formula	case	method	remark	EB(Ge 3d5/2) (adsorbate-free surface E_vac = 0, calibrated to one experimental line) [eV]	binding energy offset of the germanium 3d5/2 photoemission peak from the substrate's own peak [eV]
clean Ge(100)-p(2×2) with buckled dimers	surface Ge atom (bonded to 3 Ge, and to In of the adsorbate; 0.3 Å below the adsorbate-free surface's top heavy atom; one of 2 alike) beside the adsorbed product of the step InMe2* → InMe* + Me* (earlier: InMe3 dissociates at its bond to Me), coverage 0.78 × 10¹⁴ cm⁻²	PBEsol ΔSCF on r2SCAN+rVV10 geometries	its lab check passed, but had no case like this; a 3p hole stands in for the 3d one; the product may have lower forms	33.56	-0.27
bare Si0.5Ge0.5(100), with buckled dimers (p(2×2))	surface Ge atom (bonded to H and 3 Si; 0.4 Å below the adsorbate-free surface's top heavy atom) beside reacted HBr (split into Br (on Si) and H (on Ge)), coverage 0.82 per nm²	PBEsol ΔSCF on r2SCAN+rVV10 geometries	its lab check passed, but had no case like this; one random arrangement of the alloy; a 3p hole stands in for the 3d one; other products may be lower	34.16	0.23